Formula	Symmetry	System	Theory	Remark	Result
La2Pt3ZnSn4	#115	+1.5% (001) biaxial strain	DFT-PBEsol	doubtful	strain energy 2.983 meV atom⁻¹
Fe2PtAl3	#123	+2% [100] uniaxial strain	PET-OMat-S (machine-learned potential)	-	strain energy 1.972 meV atom⁻¹; tension-positive uniaxial stress 2.461 GPa
Ga7P5Sb2	R3m	+1.5% biaxial strain in the (10-10) plane, other dimensions held	DFT-PBEsol	-	strain energy 4.623 meV atom⁻¹; mean in-plane stress (negative in compression) 2.372 GPa
Cu4Cd2HfSnS8	Amm2	+0.8% uniaxial strain along [100]	DFT-PBEsol	-	strain energy 0.245 meV atom⁻¹; tension-positive uniaxial stress 0.559 GPa
Y4Au4SiGe3	#8	+1.2% (010) biaxial strain	MACE-MPA-0 (machine-learned potential)	-	strain energy 2.597 meV atom⁻¹; mean in-plane stress (negative in compression) 1.628 GPa
As2Se3	#12	+2% [010] uniaxial strain	PET-OMAD-S+D3(BJ) (machine-learned potential)	-	strain energy 1.442 meV atom⁻¹; tension-positive uniaxial stress 1.142 GPa
Mn13Fe3	#38	-1.2% (100) biaxial strain	SevenNet-0 (machine-learned potential)	-	strain energy 1.341 meV atom⁻¹; mean in-plane stress (negative in compression) -1.712 GPa
Hg4ZnSeTe4	#119	-2% (001) biaxial strain	DFT-PBEsol	-	strain energy 3.647 meV atom⁻¹; mean in-plane stress (negative in compression) -0.897 GPa
LaLi3Al2	#191	uniaxial strain ∥ [11-20]: +1%, transverse dimensions constant	DFT-PBEsol	-	strain energy 0.205 meV atom⁻¹; tension-positive uniaxial stress 0.247 GPa
Ag3Zn6Ga2BO12	I222	+2.25% biaxial strain in the (010) plane	DFT-PBEsol	-	strain energy 3.836 meV atom⁻¹; mean in-plane stress (negative in compression) 2.351 GPa
Al4Se4TeS	#25	+3% biaxial (100) strain at constant perpendicular cell length	DFT-PBEsol	-	strain energy 9.011 meV atom⁻¹; mean in-plane stress (negative in compression) 1.738 GPa
BaMoS4	I41/a	+1.6% biaxial strain in the (001) plane	DFT-PBEsol	-	strain energy 1.782 meV atom⁻¹; mean in-plane stress (negative in compression) 0.707 GPa
In2Ga3As5	#44	+3% biaxial (001) strain at constant perpendicular cell length	WC	-	strain energy 18.37 meV atom⁻¹; mean in-plane stress (negative in compression) 3.586 GPa
In2AlGaSe6	#1	+0.75% [001] uniaxial strain	DFT (r2SCAN)	-	strain energy 0.223 meV atom⁻¹; tension-positive uniaxial stress 0.402 GPa
C2Cl4N3P	Cmcm	-1.5% biaxial strain in the (010) plane	PET-OMat-S+D3(BJ) (machine-learned potential)	-	strain energy 0.556 meV atom⁻¹; mean in-plane stress (negative in compression) -0.322 GPa
Cs2PtI6	Fm-3m	-0.75% biaxial strain in the (111) plane	optB88-vdW	-	strain energy 0.635 meV atom⁻¹; mean in-plane stress (negative in compression) -0.328 GPa
Pb5S2SeTe2	#107	+2% (110) biaxial strain	MACE-MPA-0 (machine-learned potential)	-	strain energy 5.351 meV atom⁻¹; mean in-plane stress (negative in compression) 1.279 GPa
Cd3MgS2Se2	Cmmm	-0.5% uniaxial strain along [010]	SOGGA11	-	strain energy 0.323 meV atom⁻¹; tension-positive uniaxial stress -0.662 GPa
cubic PdSe2	-	strained +5.4% in shear between [110] and [001]	PET-OMat-S (machine-learned potential)	-	strain energy 3.448 meV atom⁻¹; τ_shear 1.032 GPa
In5P2Bi2Sb	#5	+0.75% (001) biaxial strain	DFT-PBEsol	-	strain energy 0.578 meV atom⁻¹; mean in-plane stress (negative in compression) 0.500 GPa
Ge2ZrF8	#12	+1% [010] uniaxial strain	r²SCAN+rVV10	-	strain energy 0.234 meV atom⁻¹; tension-positive uniaxial stress 1.147 GPa
RhSn2	#140	-2% (110) biaxial strain	MACE-MPA-0 (machine-learned potential)	-	strain energy 11.34 meV atom⁻¹; mean in-plane stress (negative in compression) -4.720 GPa
Y2AgCd	P4/mmm	+2.4% biaxial strain in the (001) plane	DFT (r2SCAN)	doubtful	strain energy 9.334 meV atom⁻¹
Na2O	#227	+2% (111) biaxial strain	DFT-PBEsol	-	strain energy 1.975 meV atom⁻¹; mean in-plane stress (negative in compression) 0.395 GPa